At the r²SCAN+rVV10 level, AuBa5I5 [C2/m, No. 12] shows a rms displacement at 298 K (I, a) of 0.181 Å, a rms displacement at 298 K (I, b) of 0.247 Å and a rms displacement at 298 K (I, c) of 0.181 Å.
At the r²SCAN level, RbOH [Cmc21] (remark: signs depend on the cell's orientation) shows a piezoelectric stress coefficient (e15) of -0.10 C/m², a piezoelectric stress coefficient (e24) of -0.04 C/m², a piezoelectric stress coefficient (e31) of 0.05 C/m², a piezoelectric stress coefficient (e32) of 0.21 C/m² and a piezoelectric stress coefficient (e33) of -0.11 C/m².
According to r²SCAN and r²SCAN+rVV10, ZnCd3Se4 [P-43m, No. 215] has a static dielectric constant of 9.8.
At the r²SCAN with spin–orbit coupling level, hole-type charge carriers in kieserite-type MgSeO4·H2O shows a Seebeck coefficient at 300 K (doping 1e+18 per cm³) of 661 μV/K, a Seebeck coefficient at 300 K (doping 1e+19 per cm³) of 463 μV/K, a Seebeck coefficient at 300 K (doping 1e+20 per cm³) of 271 μV/K and a Seebeck coefficient at 300 K (doping 1e+21 per cm³) of 119 μV/K.
According to r²SCAN with spin–orbit coupling, trechmannite (AgAsS2) has a undoped Seebeck coefficient with scattering by density of states (900 K) of -326 μV/K.
According to r²SCAN+rVV10, In2Se2S [C2/m, No. 12] has a rms displacement at 298 K (S, a) of 0.123 Å, a rms displacement at 298 K (S, b) of 0.130 Å and a rms displacement at 298 K (S, c) of 0.119 Å.
At the HSE level, the O 1s core level of ScYO3 [Imma, No. 74] shows a binding energy from the valence band top of 526.55 eV.
According to r²SCAN, KHoBeF6 [P21/m] (at 300 K) has a lattice thermal conductivity within one 100 nm grain (a) of 1.1 W/(m K), a lattice thermal conductivity within one 100 nm grain (b) of 1.5 W/(m K) and a lattice thermal conductivity within one 100 nm grain (c) of 0.89 W/(m K).